Calculated properties

When Se in Pmma (+2.4% biaxial strain in the (100) plane, other dimensions held) is calculated with DFT-LDA, the average DOS within approximately ±0.2 eV of the Fermi level is 0.501 states/eV per atom, the energy difference ΔE with respect to the unstrained lattice is 12.22 meV/atom and the mean biaxial stress (tension positive) is 3.690 GPa. We ran DFT-LDA on ordered Sn2.5Ge0.5C2 in No. 160 and found that its average DOS within approximately ±0.2 eV of the Fermi level is 0.348 states/eV per atom. When Si5C3 in No. 8 ((001) biaxial strain, ε = -1.6%) is calculated with DFT (PBEsol), the average DOS within approximately ±0.2 eV of the Fermi level is 0.121 states/eV per atom, the energy difference ΔE with respect to the unstrained lattice is 5.893 meV/atom and the mean biaxial stress (tension positive) is -4.527 GPa. When HfZr2CN2 in No. 156 is calculated with PW91, the average DOS within approximately ±0.2 eV of the Fermi level is 0.292 states/eV per atom. We ran DFT (PBEsol) on RuNbN in No. 156 and found that its average DOS within approximately ±0.2 eV of the Fermi level is 0.682 states/eV per atom and its mean magnitude of the group velocity on the Fermi surface is 4.248 10⁵ m/s. We ran DFT (PBEsol) on BaPtGe in No. 187 (lattice parameters set to BaPtSb values) and found that its average DOS within approximately ±0.2 eV of the Fermi level is 0.908 states/eV per atom, its free-carrier plasma energy averaged over all directions is 3.968 eV, its ωp (basal plane) is 4.522 eV, its bare c-axis plasma frequency ωp,c is 2.516 eV, its ρ × λ (directional average) is 15.90 10⁻¹⁶ Ω m² and its ρλ perpendicular to the c-axis is 14.56 10⁻¹⁶ Ω m². We ran DFT (PBEsol) on TiTaCo6 in P4/mmm (+1.2% uniaxial strain along [100]) and found that its average DOS within approximately ±0.2 eV of the Fermi level is 1.065 states/eV per atom. We ran r2SCAN meta-GGA on AgBSe2 in Cm (at 5 GPa) and found that its average DOS within approximately ±0.2 eV of the Fermi level is 0.339 states/eV per atom and its mean magnitude of the group velocity on the Fermi surface is 3.969 10⁵ m/s. We ran MS2 on NaCl-type ThN and found that its average DOS within approximately ±0.2 eV of the Fermi level is 0.459 states/eV per atom and its mean magnitude of the group velocity on the Fermi surface is 7.489 10⁵ m/s. When ordered Ta0.25Nb0.75N in No. 65 is calculated with r2SCAN+rVV10, the average DOS within approximately ±0.2 eV of the Fermi level is 0.449 states/eV per atom. When ordered PtGe0.25Si0.75 in No. 6 is calculated with DFT (PBEsol), the average DOS within approximately ±0.2 eV of the Fermi level is 0.231 states/eV per atom. When Ag2Ga2SSe3 in P3m1 is calculated with r2SCAN+D4, the average DOS within approximately ±0.2 eV of the Fermi level is 0.223 states/eV per atom. When Ta2TiN3 in P-6 (on the lattice of Ta2VN3) is calculated with DFT (PBE), the average DOS within approximately ±0.2 eV of the Fermi level is 0.244 states/eV per atom. We ran revPBE on AgSn in No. 166 and found that its average DOS within approximately ±0.2 eV of the Fermi level is 0.327 states/eV per atom. When ordered AuMnAs0.5Sb0.5 in No. 99 is calculated with DFT (PBE), the average DOS within approximately ±0.2 eV of the Fermi level is 0.507 states/eV per atom, the spin polarization around the Fermi energy is 10.65 % and the largest local spin magnetic moment μ_spin is 3.488 Bohr magnetons. When Ni4Pt2Si3 in No. 38 (uniaxially strained by +1% along [010], zero transverse strain) is calculated with DFT (PBEsol), the average DOS within approximately ±0.2 eV of the Fermi level is 0.251 states/eV per atom. We ran DFT (PBE) on TaNbMo2 in C2/m and found that its average DOS within approximately ±0.2 eV of the Fermi level is 0.656 states/eV per atom and its mean magnitude of the group velocity on the Fermi surface is 6.631 10⁵ m/s. When PtPdNiSi in No. 26 is calculated with DFT (PBE), the average DOS within approximately ±0.2 eV of the Fermi level is 0.550 states/eV per atom. When Ti3Co3GeSi2 in No. 189 (at 12 GPa) is calculated with DFT (PBE), the average DOS within approximately ±0.2 eV of the Fermi level is 0.714 states/eV per atom. When Ge2SbGaTe5 in No. 156 ((0001) biaxial strain, ε = -3%) is calculated with rev-vdW-DF2, the average DOS within approximately ±0.2 eV of the Fermi level is 0.360 states/eV per atom, the energy difference ΔE with respect to the unstrained lattice is 12.17 meV/atom and the mean biaxial stress (tension positive) is -2.362 GPa. When ZrSi3C2Ge2 in P3m1 is calculated with DFT-LDA, the average DOS within approximately ±0.2 eV of the Fermi level is 0.302 states/eV per atom. When ZrNb3C4 in R-3m (+2% biaxial strain in the (0001) plane) is calculated with DFT-LDA, the average DOS within approximately ±0.2 eV of the Fermi level is 0.340 states/eV per atom. When Ti4CoNiCu2 in No. 99 ((110) biaxial strain, ε = +3.6%) is calculated with DFT-LDA, the average DOS within approximately ±0.2 eV of the Fermi level is 0.998 states/eV per atom, the spin polarization around the Fermi energy is -16.84 % and the largest local spin magnetic moment μ_spin is 0.774 Bohr magnetons. When WGeSi in No. 107 (uniaxially strained by -3.6% along [110], zero transverse strain) is calculated with DFT (PBE), the average DOS within approximately ±0.2 eV of the Fermi level is 0.186 states/eV per atom, the mean magnitude of the group velocity on the Fermi surface is 4.845 10⁵ m/s, the energy difference ΔE with respect to the unstrained lattice is 27.73 meV/atom and the uniaxial stress σ (positive in tension) is -17.62 GPa.